DFT results

rev-vdW-DF2//r²SCAN+rVV10 gives the reaction O-Ni(iPr-amd)* + N2H4 → O-Ni(NHNH2)* + HiPr-amd (co-reactant's ligand exchange; following O-H* + Ni(iPr-amd)2 → O-Ni(iPr-amd)* + HiPr-amd; the grafted Ni is bonded to one O and one OH of the surface; iPr-amd = N,N'-diisopropylacetamidinato) on hydroxylated (101) surface of α-cristobalite SiO$_2$, 4.9 OH nm⁻², all single silanols (1.63 nm² simulation cell) (remark: not checked against measurements; the reference surface isn't in its lowest form; the reference surface relaxed to a lower form; the surface rearranged as it relaxed) a precursor-state adsorption energy before reaction (negative = bound) of -1.79 eV, a reaction energy from separated reactants to separated products of 0.61 eV, a reaction energy at the most stable site found, from separated reactants to separated products of -0.12 eV, a reaction energy from separated reactants to adsorbed products, before desorption of -1.18 eV and a desorption energy of the gaseous product of 1.79 eV.